Calculated properties

At the PBEsol level, ordered Sn1.5Ge0.5SiN4 (No. 6) (+1.5% biaxial strain in the (010) plane, other dimensions held) shows a mean distance to the nearest neighbour of 1.854 Å, a shortest distance from N to its first shell of neighbours of 1.750 Å and a longest distance from N to its first shell of neighbours of 2.052 Å.